{"compound": "melt-quenched amorphous InGaZnO4 (quench rate 270 K/ps)", "system": "O atom (bonded to 2 In and 1 Ga; 3.17 Å from the defect) at an O vacancy holding one H (charge +1; as H on metal; the missing O was bonded to 2 In and 2 Zn; nearest metals In at 1.9 Å, In at 2.4 Å, Zn at 2.8 Å, Zn at 2.8 Å and Zn at 3.0 Å)", "method": "r2SCAN", "remark": "such values missed their lab check; a learned potential made the glass", "quadrupole coupling C_Q of ¹⁷O [MHz]": 5.93, "field-gradient asymmetry η": 0.38}